LaIrCoO6 (P312), neutral H interstitial, 27-atom cell, from the pure elements | r2SCAN+rVV10 (remark: doubtful: it includes the strain energy of another functional's geometry) | formation enthalpy: -0.87 eV
CaCu2In (#51), neutral O interstitial defect (O_i), 32-atom cell, chemical potentials of the pure elements | DFT (PBEsol) | formation enthalpy: -3.04 eV
Na2HOBr (#11), neutral Br vacancy (V_Br), 30-atom cell, chemical potentials of the pure elements | GAM (remark: doubtful: it includes the strain energy of another functional's geometry) | formation enthalpy: 3.64 eV
ScNbCo4 (#216), neutral O interstitial defect (O_i), 24-atom cell, chemical potentials of the pure elements | r2SCAN meta-GGA | formation enthalpy: -1.92 eV
RbMgIrCl6 (#149), neutral Mg self-interstitial (Mg_i), 27-atom cell, chemical potentials of the pure elements | DFT-LDA (remark: doubtful: it includes the strain energy of another functional's geometry) | formation enthalpy: -0.84 eV
CePdSb2 (#129), neutral Pd-on-Sb antisite (Pd_Sb) (8-fold site), 32-atom cell, chemical potentials of the pure elements | r2SCAN+SOC (remark: doubtful: it includes the strain energy of another functional's geometry) | formation enthalpy: 0.38 eV
MgHfNi2Bi2 (#43), neutral Hf vacancy (V_Hf), 24-atom cell, chemical potentials of the pure elements | DFT (PBEsol) | formation enthalpy: 2.28 eV
Ti3TaCo8 (R3m), neutral Co vacancy (site 2 of 4), 36-atom cell, from the pure elements | DFT (PBEsol) | formation enthalpy: 2.09 eV
Y4ScP5 (I4/m), neutral Li interstitial, 30-atom cell, from the pure elements | PET-OMat-S (machine-learned potential) | formation enthalpy: 0.39 eV
Ca2Mg5Y (I4/mmm), neutral H interstitial, 32-atom cell, from the pure elements | HSE06 hybrid DFT (remark: doubtful: it includes the strain energy of another functional's geometry) | formation enthalpy: -0.51 eV
HfTi5C3N3 (P4mm), neutral C vacancy (site 3 of 3), 48-atom cell, from the pure elements | DFT (PBEsol) | formation enthalpy: 0.82 eV
NbW4AlN6 (P3m1), neutral N vacancy (site 2 of 6), 48-atom cell, from the pure elements | DFT (PBEsol) | formation enthalpy: 1.43 eV
Ti2CoAl2 (#107), neutral Al vacancy (V_Al) (4-fold site), 25-atom cell, chemical potentials of the pure elements | PET-OMat-S (machine-learned potential) | formation enthalpy: 2.89 eV
La3Se2S (#164), neutral Se-on-S antisite (Se_S), 24-atom cell, chemical potentials of the pure elements | DFT (PBEsol) | formation enthalpy: 0.46 eV
RuCo3Cu2 (#38), neutral Co vacancy (V_Co) (next to 4 Co, 4 Cu and 4 Ru), 36-atom cell, chemical potentials of the pure elements | r2SCAN meta-GGA (remark: doubtful) | formation enthalpy: 1.26 eV
MgLa2GeO6 (#148), neutral La vacancy (V_La), 30-atom cell, chemical potentials of the pure elements | DFT (PBEsol) | formation enthalpy: 12.75 eV